Simulation summary

RPBE//rev-vdW-DF2 predicts that the reaction SiI3N(C(CH3)(NCH(CH3)2))(CH(CH3)2)* → iPr-amd* + SiI3* on Ni/Si-terminated NiSi(010) (axes b < a < c) (iPr-amd: N,N'-diisopropylacetamidinate) (remark: the surface itself rearranges; a lower, chelated state may have been missed; a lower path, on which other bonds change too, may exist; may include a sideways shift of the top layer, which this method favours; only an estimate, as no saddle converged; further bonds break past the saddle; the reactant is unbound in this method, so this means little) has an activation energy (Ea) relative to the adsorbed reactant state of 1.56 eV. rev-vdW-DF2 predicts that the reaction Ir(C2H4)2(Cp)* → Ir(C2H4)2* + (Cp)* on Ir(111) precovered with 7.4 O per nm² (1.61 nm² surface supercell) (remark: this method missed its lab check on clean surfaces' barriers; the barrier may be far too high, as the path may not begin at the reactant's lowest pose; DFT didn't follow the whole path) has an activation energy (Ea) relative to the adsorbed reactant state of 1.62 eV. optB88-vdW//rev-vdW-DF2 gives the reaction Mo(CH2CHCH2)4* → Mo(CH2CHCH2)3* + CH2CHCH2* on Mo(110) precovered with 9.1 NH per nm² (1.75 nm² cell) (remark: the same calculation in rev-vdW-DF2 missed its lab check on clean surfaces' barriers; the layer rearranges into a higher form than its reference, and a lower one may exist; the layer has a lower arrangement that the search missed) an activation energy (Ea) relative to the adsorbed reactant state of 0.69 eV. RPBE//rev-vdW-DF2 predicts that the reaction CN* → C* + N* on Al/Cu-terminated η2-CuAl(001) (axes b < c < a) has an activation energy (Ea) relative to the adsorbed reactant state of 3.01 eV. r²SCAN+rVV10//rev-vdW-DF2 predicts that the dissociation of adsorbed N2O into adsorbed N2 and O on CO-precovered Ru(0001) (9.8 CO per nm²) (1.02 nm² surface supercell) (remark: the same calculation in rev-vdW-DF2 missed its lab check on clean surfaces' barriers) has an activation energy (Ea) relative to the adsorbed reactant state of 0.54 eV, an activation energy of the reverse reaction from the separately adsorbed products of 3.43 eV, an energy of the activated complex relative to the reactant in the gas phase of -0.39 eV and a transition-state energy relative to that on the clean surface, both referenced to the gas phase of 1.05 eV. rev-vdW-DF2 predicts that (CH3)2NNH2* → CH3N(CH2)NH2* + H* on EtCp-precovered Rh(111) (1.9 EtCp/nm²) (1.57 nm² surface supercell) (remark: this method missed its lab check on clean surfaces' barriers) has an activation energy (Ea) relative to the adsorbed reactant state of 0.75 eV. optB88-vdW//rev-vdW-DF2 gives the reaction Al(CH3)ClF* → AlClF* + CH3* on Al/Ru-terminated RuAl(110) (remark: the same calculation in rev-vdW-DF2 missed its lab check) an activation energy (Ea) relative to the adsorbed reactant state of 0.27 eV and an energy of the activated complex relative to the reactant in the gas phase of -1.69 eV. rev-vdW-DF2 predicts that AlH2I* dissociating to AlH2* + I* on Al/Cu-terminated θ-CuAl2(101) (remark: this method missed its lab check; the saddle has no imaginary mode on a rigid slab) has an activation energy (Ea) relative to the adsorbed reactant state of 0.04 eV and an energy of the activated complex relative to the reactant in the gas phase of -1.57 eV. RPBE//rev-vdW-DF2 gives the reaction Si3H8* → SiH3SiH2SiH2* + H* on Si-terminated C54-TiSi2(111) precovered with 3.9 (Cp) per nm² (1.82 nm² cell) (remark: it may split as it lands; the layer has a lower arrangement that the search missed; the barrier may be too high, as the path starts above the reactants' lowest state; the barrier may be too low, as DFT didn't follow the whole path; the reactant is unbound in this method, so this means little) an activation energy (Ea) relative to the adsorbed reactant state of 2.70 eV. r²SCAN+rVV10//rev-vdW-DF2 gives the reaction SiF2CH3* → SiFCH3* + F* on Mo/Si-terminated tetragonal MoSi2(110) (remark: the same calculation in rev-vdW-DF2 missed its lab check) an activation energy (Ea) relative to the adsorbed reactant state of 0.69 eV. rev-vdW-DF2 predicts that CH3CCHC(CH2)O* → CH2CCHC(CH2)O* + H* on the Al-terminated NiAl(100) surface (remark: this method missed its lab check) has an activation energy (Ea) relative to the adsorbed reactant state of 0.67 eV.